## α-cristobalite SiO<sub>2</sub>(101) with single silanols (one OH per surface Si) at 4.9 per nm², reaction O-SiMe3* + H → O-SiMe2* + CH4 (ligand's removal by a hydrogen atom; following O-H* + SiMe3(NMe2) → O-SiMe3* + HNMe2; the grafted Si is bonded to one O of the surface), A = 1.63 nm² per surface cell
rev-vdW-DF2//r2SCAN+rVV10 results
remark: not checked against measurements; a lower path may exist
activation barrier (from the adsorbed state): 0.69 eV
transition-state energy (relative to the separated reactants): 0.67 eV
reverse barrier (from the adsorbed products): 1.57 eV

## Si(100) (2×1) reconstructed surface with every dimer atom capped by one H, reaction Si-H* + SiMe3(NMe2) → Si-NMe2* + SiHMe3 (SiMe3(NMe2) = (dimethylamino)trimethylsilane), A = 1.18 nm² per cell
rev-vdW-DF2//r2SCAN+rVV10 results
remark: r2SCAN+rVV10 missed its lab check on barriers
activation barrier (from the adsorbed state): 1.34 eV
transition-state energy (relative to the separated reactants): 0.89 eV